DFT results

We ran HSE06 on MgAs2O6 (P-31m, no. 162) (-0.8% axial strain in the [11-20] direction) (remark: without LO-TO splitting) and found that its maximum zone-center phonon frequency (no LO-TO splitting) is 775 cm-1. We ran r2SCAN on EuGe2-type BaSi2 (-1.2% axial strain in the [0001] direction) and found that its average strain perpendicular to the loading direction is 0.195 %. When Mg4InSn (P4/mmm) is calculated with r2SCAN, the mass density is 3.550 g/cm3, the avg. NN distance r_NN is 2.924 Å, the a-axis length is 4.761 Å, the c lattice constant is 6.826 Å and the mean distance d_avg of the 8 nearest atoms from the In site is 2.921 Å. We ran LC-ωPBE on GaLiC (F-43m, no. 216) and found that its calculated minimum vertical band gap is 7.892 eV. When LuSi2NbO8 (I-4) is calculated with PBEsol (remark: without LO-TO splitting), the maximum zone-center phonon frequency (no LO-TO splitting) is 861 cm-1. We ran LDA on 1T-NiTe2 (P-3m1) and found that its near-Fermi-level density of states (DOS, window half-width ≈ 0.4 eV) is 0.524 states/eV per atom. When Cs2H2FCl3 (Fmm2, no. 42) (-1.2% axial strain in the [100] direction) is calculated with r2SCAN (remark: without LO-TO splitting), the maximum zone-center phonon frequency (no LO-TO splitting) is 2830 cm-1. We ran PBEsol on In3GaNAs3 (P3m1) and found that its near-Fermi-level density of states (DOS, window half-width ≈ 0.2 eV) is 0.115 states/eV per atom, its isotropic shear modulus μ (Hill approximation) is 27.58 GPa, its E_VRH is 72.73 GPa, its elastic tensor component C11 is 100.5 GPa, its elastic tensor component C12 is 50.63 GPa and its elastic tensor component C13 is 41.73 GPa.